DFT results

At the PBEsol on HSE06 geometries level, a Co interstitial in diamond cubic Si (charge +1, spin 1, about Td symmetry, nucleus: Si with 4 Si at 2.35 to 2.39 Å and 1 Co at 2.43 Å, 2.43 Å from the atom with the most spin, mean of 4 alike) (remark: the isotropic part lacks core polarization) shows an isotropic ²⁹Si hyperfine coupling a of -4.07 MHz and an axial ²⁹Si hyperfine coupling b (A∥ = a + 2b) of 2.11 MHz.